Bi₂MnTe₄, 2D slab by r2SCAN meta-GGA -> electron affinity 4.0 eV
ordered TiS₁.₅Se₀.₅, 2D slab, +2% uniaxial strain along a shortest lattice vector, other dimensions held by r2SCAN meta-GGA -> electron affinity 5.9 eV
Sb₂Se₂Te, 2D slab, +3% biaxial strain in its plane by r2SCAN meta-GGA -> electron affinity 5.1 eV
ordered WTe₁.₅S₀.₅, 2D slab, +3% biaxial strain in its plane by DFT-LDA (remark: doubtful) -> electron affinity 4.4 eV
BiF₂N₂P, 2D slab by DFT (PBEsol) -> electron affinity 2.7 eV
Bi₃SbTe₆, 2D slab, +2% biaxial strain in its plane by DFT (PBEsol) -> electron affinity 4.7 eV
ordered PtSTe₀.₇₅Se₀.₂₅, 2D slab by HSE06 hybrid DFT (remark: doubtful) -> electron affinity 3.7 eV
GaS, sheet, -0.5% uniaxial strain in its plane, at right angles to a shortest lattice vector by HSE06@PBE -> electron affinity 3.6 eV
AlN₂P, 2D slab by DFT (PBE) -> electron affinity 4.4 eV
PbO, sheet, -2.4% uniaxial strain in its plane, at right angles to a shortest lattice vector by DFT (PBE) -> electron affinity 2.0 eV
BiSbSnTe₄, 2D slab, +1.5% biaxial strain in its plane by DFT (PBE) -> electron affinity 4.6 eV
Cl₃Cr₂F₃, 2D slab, +2.4% uniaxial strain in its plane, at right angles to a shortest lattice vector by HSE03 (remark: doubtful) -> electron affinity 4.3 eV
Bi₄Sb₂Se₉, 2D slab by DFT (PBE) -> electron affinity 5.3 eV
PbZrSe2Te, sheet by DFT-LDA (remark: doubtful) -> electron affinity 6.0 eV
ordered In₀.₅Ga₀.₅S, 2D slab by PBE+D3(BJ) (remark: doubtful) -> electron affinity 4.3 eV
Sb₂Te₃, 2D slab by DFT (PBEsol) -> electron affinity 4.3 eV